Calculated properties

transition state 2 for aqueous-phase rupture of the W–O bond by F⁻ in a WO2(OH)-OWO2OH cluster representing WO3, 1 further explicit water, etchant at 1 mol/L, a path on which the metal first binds the new group; at this point: W-O forms, W-O breaks and H transfer by B3LYP-D4/C-PCM => length of the W–O bond to the leaving group 2.657 Å, absolute value of the imaginary frequency 695 1/cm
zinc-blende gallium phosphide in F-43m, cubic, substitutional molybdenum impurity at the gallium site (Mo_Ga), spin magnetic moments of 1 and 0 μB in charge states 0 and -1, respectively by HSE (remark: such energies were too low in their lab check) => classical (Franck-Condon) emission energy for radiative electron capture at charge 0 0.72 eV, optical ionization energy (vertical) for electron detrapping from charge -1 0.89 eV, vertical emission energy for radiative hole capture at charge state -1 1.37 eV, E_opt (vertical), hole photoionization to the valence band from charge 0 1.54 eV
an antiparallel bilayer of CdBr2 sliding from AbC AcB to AbC BaC stacking, sites lettered from the bottom, anions in capitals by r2SCAN+rVV10 (remark: not checked against measurements) => change in the electrostatic potential discontinuity, top-side minus bottom-side vacuum 12.2 mV, 2D switchable OOP polarization (half the absolute change in dipole moment per area) 0.054 pC/m, energy per unit area required to separate the layers 11.76 meV Å⁻², barrier to relative in-plane translation of the layers 13.69 meV per unit cell, E_barrier/A for interlayer sliding 1.006 meV Å⁻², τ_max for interlayer sliding 223 MPa
Ru diffusion along the Σ5 (210)[001] symmetric tilt grain boundary in fcc Cu by GGA-PBEsol (remark: the same calculation in r2SCAN missed its lab check) => E_a along [001], with any defect formation energy included 1.07 eV, E_a along [1-20], with any defect formation energy included 1.25 eV, minimum activation energy over directions, referenced to bulk diffusion -1.49 eV, activation enthalpy of s·δ·D_gb relative to volume diffusion, lowest-energy direction -1.56 eV